At the r²SCAN level, Mo3Al2Si4 in C2 shows a molybdenum 4d occupation number per atom of 5.6, an occupied Mo 4d band centre relative to EF of -2.54 eV, an aluminum 3p occupation number per atom of 2.1, an occupied Al 3p band centre relative to EF of -4.31 eV, a silicon 3p occupation number per atom of 2.7 and an occupied Si 3p band centre relative to EF of -4.17 eV.

At the r²SCAN level, KCu(CO₃)₂ in #148 shows a ⟨q_Bader⟩(K) of 0.89 e, a ⟨q_Bader⟩(Cu) of 1.53 e, a ⟨q_Bader⟩(C) of 2.37 e and a ⟨q_Bader⟩(O) of -1.20 e.

According to r²SCAN, TiNi₂Zn in #225 has a titanium 3d occupation number per atom of 3.1, an occupied Ti 3d band centre relative to EF of -2.43 eV, a nickel 3d occupation number per atom of 8.9, an occupied Ni 3d band centre relative to EF of -2.25 eV, a zinc 3d occupation number per atom of 9.9 and an occupied Zn 3d band centre relative to EF of -7.29 eV.

At the r²SCAN+rVV10 level, La₈Bi₃SbTe₄ in #166 shows a hyperbolic bandwidth of 0.00 eV and a mean interband ε″ (800–2500 nm) of 0.78.

According to r²SCAN, Hf₃InC₂ in #194 has a bulk modulus B0 of 160 GPa.

According to r²SCAN+rVV10 shifted to the HSE06 gap, Cs₂OsCl₄F₂ in #139 has a long-wavelength limit of the optical refractive index n∞ of 1.74, a high-frequency dielectric constant of 3.02, a refractive index at a wavelength of 589 nm of 1.77, an optical birefringence (λ → ∞) of 0.097, a Δn at 589 nm of 0.109 and a threshold energy for direct absorption of 1 per micrometer of 3.24 eV.

At the r²SCAN+rVV10 level, AgPbPuCl₆ in #102 shows a magnetisation μ0M of 0.22 T.

According to r²SCAN, HfTi2NiPd3As4 in Pm has a magnitude of CQ(Ni) of 3.61 MHz and a highest Ni NQR frequency of 1.96 MHz.